First-principles data

- SrPbZrTiO6 (I-4): DFT-r2SCAN (remark: doubtful: the cell and its end members may not have kept one structure) mixing energy relative to Sr2ZrTiO6 and Pb2ZrTiO6 in the I4/m structure -0.671 meV per atom